Computed values

Task: estimate the PBEsol result for IrCuAl4 [I422].
Answer: ΔHf -0.43 eV/atom

Task: estimate the r2SCAN result for CePdP [P63/mmc].
Answer: net magnetic moment μ 0.34 μB/atom

Q: What does OFR2 give for Cd5OS4 [I-4m2]?
A: The calculated Eg is 0.80 eV.

Task: estimate the r²SCAN+D3(BJ)+SOC result for Hg3ZnS4 [I-42m].
Answer: calculated Eg 0.38 eV